Calculated properties

When a substitutional K impurity at the Si site (K_Si) in β-SiC is calculated with r2SCAN (remark: this charge state isn't settled), the Bader charge on K for defect charge state q = +1 is 0.71 e.

When a substitutional K impurity at the Ga site (K_Ga) in monoclinic Ga2O3 (Wyckoff position 4i, 6-fold coordinated by O, average bond length 2.00 Å) is calculated with r2SCAN, the Bader charge on K for defect charge state q = -2 is 0.78 e.